rhombohedral KScTe₂ (R-3m)
functional: AM05
CBM effective mass: 0.62 m_e